Computed values

| formula | case | functional | remark | result |
|---|---|---|---|---|
| α-cristobalite SiO2(101) surface with 4.9 single silanol groups/nm² | reaction O-SiHCl2* + H2O2 → O-SiCl2(OH)* + H2O (oxidant's insertion; following O-H* + SiHCl3 → O-SiHCl2* + HCl; the grafted Si is bonded to one O of the surface), 1.63 nm² cell | HSE06-D3(BJ)//r²SCAN+rVV10 with a ωB97M-V cluster correction | not checked against measurements | energy of adsorption of the unreacted species (exothermic taken as negative) -0.69 eV; energy of the separated products relative to the separated reactants -4.98 eV; net energy change for adsorption plus surface reaction, starting from separated reactants and excluding product desorption -5.11 eV; ΔE for desorption of the volatile product 0.13 eV |
| Si0.5Ge0.5(100) surface with OH on the Si atom and H on the Ge atom of every dimer, on alternating sides of the dimer row | etch step (*Ge)(*GeH)(*Si)Si(OH) + HCl(g) → (*Ge)(*Si)SiCl(OH) + *GeH2 (HCl breaking the Si-Ge dimer bond), at the Si that starts bonded to O at 1.66, Si at 2.36, Ge at 2.40 and Ge at 2.46 Å, whose 2.46 Å bond breaks, 1.22 nm² cell | HSE06-D3(BJ)//r²SCAN+rVV10 | not checked against measurements; one random arrangement of the alloy | adsorption energy of the pre-reaction complex (negative if exothermic) -0.49 eV; energy change on forming the product from the separated reactants -1.07 eV |
| H-terminated Si(111) (one H per surface Si atom) | etch step (*Si)3SiH + NF2(g) → (*Si)3Si• + NHF2(g) (NF2• taking H), 1.15 nm² cell | HSE06-D3(BJ)//r²SCAN+rVV10 with a CCSD(T) cluster correction | not checked against measurements | adsorption energy of the pre-reaction complex (negative if exothermic) -0.09 eV; energy of the separated products relative to the separated reactants 0.13 eV; energy of reaction from infinitely separated reactants to surface-bound products prior to desorption -0.03 eV; energy required to desorb the volatile reaction product 0.16 eV |
| Cl-terminated Ge(001)-(2×1) | reaction GeH4(g) + Cl* → GeH3* + HCl(g) (exchange with a surface group; the two bonds swap partners) at a surface Ge atom, 2.56 nm² cell | ωB97M-V//r²SCAN+rVV10 | not checked against measurements | precursor-state adsorption energy before reaction (negative = bound) -0.16 eV; overall reaction energy, from separated reactants to separated products -0.06 eV; E_rxn with the gaseous product still adsorbed, relative to the separated reactants -0.21 eV; energy cost of desorbing the gaseous product from the surface 0.15 eV |
| NH2/NH-terminated β-Si3N4(0001) (6.0 NH2/nm², 6.0 NH/nm²) | etch step (*N)2(*NH)SiBr + HF(g) → (*N)2SiBrF···*NH2 (HF adding across the Si-N back bond (to *NH)), 1.50 nm² cell | HSE06-D3(BJ)//r²SCAN+rVV10 with a ωB97M-V cluster correction | not checked against measurements | adsorption energy of the pre-reaction complex (negative if exothermic) -0.77 eV |
| otherwise H-covered GaN(0001), strained by −1.5% in its plane | reaction NH3(g) + CH3* → NH2* + CH4(g) (exchange with a surface group; the molecule's H atom bonds to the surface group's C atom, and the rest of the molecule stays on the surface) at a surface Ga atom, H on three top atoms in four, a neighbouring Ga bears H, 1.02 nm² cell | r²SCAN+rVV10 | not checked against measurements | precursor-state adsorption energy before reaction (negative = bound) -1.98 eV; overall reaction energy, from separated reactants to separated products -0.82 eV; E_rxn with the gaseous product still adsorbed, relative to the separated reactants -0.68 eV |
| hydroxylated α-Al2O3(0001), with 15.3 bridging OH per nm² | reaction O-H* + TiF4 → O-TiF3* + HF (first ligand exchange), 1.37 nm² cell | RPBE//r²SCAN+rVV10 | not checked against measurements | energy of adsorption of the unreacted species (exothermic taken as negative) 0.31 eV; energy of the separated products relative to the separated reactants 0.07 eV; net energy change for adsorption plus surface reaction, starting from separated reactants and excluding product desorption -0.37 eV; ΔE for desorption of the volatile product 0.43 eV |
| rutile-structured SnO2 (110) surface without adsorbates | etch step CCl4(g) → CCl3 (near the surface, with no covalent bond to it) + Cl (on 1 Sn), where the CCl3 is held as a cation (CCl4 breaking its C-Cl bond), 1.29 nm² cell | RPBE//r²SCAN+rVV10 | not checked against measurements; sensitive to the slab's thickness | adsorption energy of the pre-reaction complex (negative if exothermic) 0.34 eV |